{"formula": "diamond cubic Si", "sg": "#227", "case": "substitutional Au complexed with the Cr interstitial, charge 0, spin 3/2, about C3v symmetry, nucleus: Au with 4 Si at 2.32 to 2.50 Å and 1 Cr at 2.61 Å, part of the defect, 2.61 Å from the atom with the most spin", "xc": "DD-PBE0 on HSE06 geometries", "remark": "transition-metal guests' couplings missed their lab check; may be spin-contaminated; sensitive to the k-mesh; the orbital term is left out, and may be large", "isotropic ¹⁹⁷Au hyperfine coupling a [MHz]": 22.2, "axial ¹⁹⁷Au hyperfine coupling b (A∥ = a + 2b) [MHz]": 2.79}
{"formula": "wurtzite AlN", "sg": "#186", "case": "Au substitutional on Al, charge -1, spin 1/2, about C3v symmetry, nucleus: Au with 4 N at 2.15 to 2.20 Å, part of the defect and with the most spin", "xc": "r2SCAN on HSE06 geometries", "remark": "transition-metal guests' couplings missed their lab check; the orbital term is left out, and may be large", "isotropic ¹⁹⁷Au hyperfine coupling a [MHz]": -84.4, "axial ¹⁹⁷Au hyperfine coupling b (A∥ = a + 2b) [MHz]": 24.3}
{"formula": "α-Al2O3", "sg": "#167", "case": "Au substitutional on Al, charge -1, spin 1/2, about C1 symmetry, nucleus: Au with 6 O at 2.05 to 2.42 Å, part of the defect and with the most spin", "xc": "hybrid DFT (HSE06)", "remark": "transition-metal guests' couplings missed their lab check; the orbital term is left out, and may be large", "isotropic ¹⁹⁷Au hyperfine coupling a [MHz]": -158, "axial ¹⁹⁷Au hyperfine coupling b (A∥ = a + 2b) [MHz]": -26.8}